{"formula": "HfZr4C4N(110)", "sg": "I4/mmm, tetragonal", "case": "4.6 Å film", "xc": "r2SCAN meta-GGA", "D(E) averaged from about 0.2 eV below to about 0.2 eV above EF [states/eV per atom]": 0.262}